Calculations on trigonal Sn2NiF6 (No. 147) (spins ferromagnetic) with BEEF-vdW (remark: doubtful: it includes the strain energy of another functional's geometry) yield an E_form of -2.1 eV per atom.
Calculations on Li2Cd2PSb (R3m) with r²SCAN (remark: doubtful: the gap is so narrow that the bands may be crossed or inverted) yield a calculated VBM–CBM gap of 0.1 eV.
Calculations on monoclinic FeGeO2 (No. 8) with r2SCAN+rVV10 yield an E_form of -1.3 eV per atom.
With r2SCAN+D3(BJ), we obtain for monoclinic GeBiSe (No. 12) a mass density of 6.734 g/cm3, an average nearest-neighbor distance ⟨dNN⟩ of 2.521 Å, a length of lattice vector a of 11.68 Å, a b lattice parameter of 4.286 Å, a unit cell dimension c of 7.106 Å and a cell angle beta (conventional cell) of 90.12 deg.
Calculations on orthorhombic MnZnF4 (No. 30) with r²SCAN (remark: not the ground state) yield an arithmetic mean of the Voigt and Reuss shear moduli of 28.75 GPa, an E_Hill of 78.40 GPa, a maximum site-projected spin moment of 4.398 μB, a ΔE relative to P-1 of -1.13 meV/atom, a ν (Hill average) of 0.363 and a polycrystalline P-wave velocity of 5.451 km s⁻¹.
Calculations on tetragonal Ti2MnIr2PdAl2 (No. 115) (+0.8% biaxial strain in the (001) plane) with r²SCAN yield a length of lattice vector a of 4.282 Å, a unit cell dimension c of 6.104 Å, a mass density of 10.32 g/cm3, an average nearest-neighbor distance ⟨dNN⟩ of 2.605 Å, a minimum first-shell coordination distance d_min of Al of 2.611 Å and a d_max from Al to its first coordination shell of 3.169 Å.
With r²SCAN, we obtain for tetragonal Mg2HfPb (No. 123) a cell volume per atom of 22 A^3/atom.
Calculations on AuSb (P21/m) with rMS-RPBEl yield a density of states within about 0.2 eV of the Fermi energy of 0.414 states/eV per atom and an average band velocity magnitude at EF of 10.79 10⁵ m/s.
With r²SCAN, we obtain for NbCu4 (R-3m) a mass density of 8.832 g/cm3, an average nearest-neighbor distance ⟨dNN⟩ of 2.545 Å, a length of lattice vector a of 2.656 Å, a unit cell dimension c of 32.05 Å and an average nearest-neighbor distance at the 12-coordinate Cu site of 2.622 Å.
Calculations on PbSn2Se3 (Immm) with HSE06 yield a cell volume per atom of 28 A^3/atom.
With LDA+U, we obtain for tetragonal Cs2FeBrF6 (No. 139) (+2.4% uniaxial strain along [110]) a maximum site-projected spin moment of 4.153 μB, an E_strain of 1.899 meV/atom and a σ (uniaxial, tension positive) of 1.311 GPa.
With LDA+SOC, we obtain for rhombohedral VHg (No. 166) (remark: not the ground state; doubtful: it includes the strain energy of another functional's geometry) a ΔE relative to P21/m of 210.9 meV/atom.
With vdW-DF-cx, we obtain for cubic Hf2Pt6C (No. 225) (on the lattice of Hf2Rh6C) a density of states within about 0.2 eV of the Fermi energy of 0.682 states/eV per atom.
With TPSS, we obtain for hexagonal MoPt2 (No. 191) a calculated VBM–CBM gap of 0.0 eV.
Calculations on tetragonal Ag2TlO4 (No. 88) with rMS-RPBEl (remark: doubtful: the average over energy may be far from the value at the Fermi level itself, and can even change the other way) yield a density of states within about 0.4 eV of the Fermi energy of 0.470 states/eV per atom.
Calculations on trigonal CaPbTeO6 (No. 149) with DD-PBE0 yield a calculated VBM–CBM gap of 4.0 eV.